{"compound": "AgNbF₆", "space_group": "Fm3̄m", "method": "HSE06 hybrid DFT", "calculated Eg (direct) [eV]": 4.54}
{"compound": "SrAg₂SnO₄", "space_group": "P1̄", "method": "r2SCAN meta-GGA", "density ρ [g/cm3]": 6.17, "ΔE vs. competing phases [meV/atom]": 54, "atomisation energy per atom [eV atom⁻¹]": 4.32}
{"compound": "Mn3FeIr2", "space_group": "Amm2", "method": "r2SCAN meta-GGA", "remark": "the magnetic order is undecided", "maximum magnetic moment on an individual atom [μ_B]": 3.64, "Js [T]": 0.10, "magnitude of the spin polarisation P at the Fermi energy [%]": 37, "energetic preference for ferromagnetism over the lowest-lying alternative ordering [meV per magnetic atom]": -300.1}
{"compound": "Ga₂AlSbTe₆", "space_group": "P1", "system": "spin-unpolarized", "method": "r2SCAN+rVV10", "formation energy per atom [eV atom⁻¹]": -0.34}